DFT results

[r2SCAN+D3(BJ)] WNbTa2S8 (P-6m2, hexagonal), neutral hydrogen interstitial, 36 atoms per supercell: maximum atomic displacement in the host lattice = 0.047 Å
[WC] KScIn2Br6 (R3), neutral In vacancy (site 1 of 2), 30-atom cell (remark: doubtful): net spin magnetic moment per cell = 0.358 Bohr magnetons, maximum site-projected spin moment = 0.080 Bohr magnetons
[DFT (r2SCAN)] CsTlO2 (C2/m) (remark: doubtful): m_h* (harmonic average over directions) = 1.554 m_0
[DFT-PBEsol] AlTiBr6 (R-3, rhombohedral): total magnetic moment per atom = 0.12 Bohr magnetons per atom